Calculated properties

Formula & System & Functional & Remark & Lower limit of log10 of the uptake rate on Ru(0001) over that on SiO2 (250 °C) & Lower limit of log10 of the uptake rate on Ru(0001) over that on SiO2 (350 °C) & Upper limit of log10 of the uptake rate on Ru(0001) over that on SiO2 (250 °C) & Upper limit of log10 of the uptake rate on Ru(0001) over that on SiO2 (350 °C) \\
\hline
bare Ru(0001) versus amorphous SiO2 with 4.1 OH per nm² & initial uptake of (1-ethyl-1,4-cyclohexadiene)(ethylbenzene)ruthenium after the inhibitor trimethoxy(propyl)silane (100 Pa; a layer with a one-molecule gap in each cell wherever it stays), precursor at 10 Pa & transition-state theory on optB88-vdW//r2SCAN+rVV10 (no better than guessing on published processes) & r2SCAN+rVV10 missed its lab check on sticking probabilities; first steps on ideal surfaces, not a film's selectivity; one patch of a glass that a learned potential made; the limits are for a further step that takes 1 s or no time; the reference surface relaxed to a lower form; the slab has a lower form; this approach missed its lab check on selectivity; uptake on Ru(0001) may be too high; uptake on SiO2 is rough & 16.1 & 14.5 & 17.7 & 18.1 \\